Computed values

Q: What does r2SCAN ΔSCF give for the silicon–oxygen complex (Si_Zr–O_i) in m-ZrO2 (charge -2, on the O site with 3 Zr at 2.05 to 2.16 Å, atom: Zr with 8 O at 2.05 to 2.36 Å, 1.9 Å from the defect) (remark: such values missed their lab check, which had only other elements)?
A: The Zr 3d core-level binding energy shift from the defect-free crystal is -0.47 eV, the initial-state contribution to the Zr 3d core-level shift relative to the perfect crystal is -0.38 eV and the final-state relaxation contribution to the Zr 3d BE shift from the perfect-lattice value is -0.09 eV.